First-principles data

According to DFT (PBEsol), the (11-20) face of AlBNSb (space group R3m, #160) (8.5 Å film) has a specific surface energy of 0.53 J/m2.